DFT results

According to r²SCAN, CuIn₃Si₂ [#1] has an enthalpy of formation of 0.02 eV per atom.
According to AMSET (on r²SCAN's bands), Ba4BiSbTe [I212121] (light: sun, lifetime: 1, gap: HSE06, bands: semilocal) has an electron drift mobility in the PV cell of 19.6 cm²/Vs and a hole mobility in the cell of 41.3 cm²/Vs.
At the r²SCAN+U level, Ni₃MnFe₂O₈ [#74] shows an enthalpy of formation of -1.55 eV per atom.
At the r²SCAN level, SrAg₃GaSe₄ [#29] shows an enthalpy of formation of -0.80 eV per atom.
According to r²SCAN+rVV10, the (331) surface of cubic cesium hexabromostannate has a γ_surf of 0.19 J/m2.
According to r²SCAN+rVV10 with independent particles and HSE06's gap, where absorption reaches 1 per μm, TlBaF₅ [#19] (gap: HSE06, wavelength: 589, thickness: 500) has a photon energy at which the absorption coefficient reaches 1 μm⁻¹ of 4.49 eV.
At the r²SCAN+rVV10 level, ScAsTe [Pnma] shows a cell volume per atom of 22.2 Å³/atom.
According to the learned potential PET-MAD, at its own relaxed structure and not DFT's, Ba₂CuBO₅ [#11] has a MLIP-relaxed volume of 15.33 Å³/atom, an E_f (MLIP energies, MLIP-relaxed geometries) of -2.388 eV per atom and a MLIP energy above competing phases (MLIP-relaxed structures) of 46 meV/atom.
At the r²SCAN+DMFT at 600 K with no U on the anions and a fixed double counting level, spinel tricobalt tetraselenide (double counting: fixed, bands: r2scan, kelvin: 600) shows a proportion of states on the magnetic ions at the poorer edge of the DMFT band gap, defined as 0 if the gap is absent or set by a broad band of 0.00 %.
At the r²SCAN level, Fe₃NS₂ [#44] shows a crystal density of 4.36 g cm⁻³, an energy above the convex hull of competing phases of 58 meV/atom and an E_coh of 4.47 eV per atom.
At the r²SCAN level, SrCuZnF₇ [#14] shows a magnetic moment of 0.00 μB per atom.
At the HSE level, HgBeTe₂ [#84] shows a theoretical VBM–CBM gap of 2.09 eV.